Nb2S6Se4Sn3 (space group P1, No. 1), Ta_Sn center (next to 4 S and 2 Se), substituted fraction x = 1/6 by HSE06+D3(BJ) => calculated E_LUMO − E_HOMO 0.000 eV
As2Cd (space group I4122, No. 98) by PBEsol+SOC => calculated E_LUMO − E_HOMO 0.169 eV
Ga4W (space group Im-3m, No. 229), Ga_i× center, 25 atoms per supercell by HSE06 => calculated E_LUMO − E_HOMO 0.000 eV
ordered Si0.5Ge0.375Sn0.125 (space group Cmm2, No. 35), V_Ge× center (next to 1 Ge, 2 Si and 1 Sn), 32 atoms per supercell by PBEsol => calculated E_LUMO − E_HOMO 0.000 eV
BiLa5Rh2 (space group Fmmm, No. 69) by HSE06 => calculated E_LUMO − E_HOMO 0.000 eV
PbSe2Sn (space group P2/m, No. 10), S_Se center (site 4 of 4), substituted fraction x = 1/16 by PBEsol => calculated E_LUMO − E_HOMO 0.000 eV
Ge2Sb4S3Te5 (space group Cm) by HSE06 => calculated E_LUMO − E_HOMO 0.082 eV
Na3P2SbSr3 (space group P31m, No. 157), C_P center, substituted fraction x = 1/6 by HSE06 => calculated E_LUMO − E_HOMO 0.836 eV, total magnetization of the cell 1 Bohr magnetons, maximum spin magnetic moment on a single atom 0.388 Bohr magnetons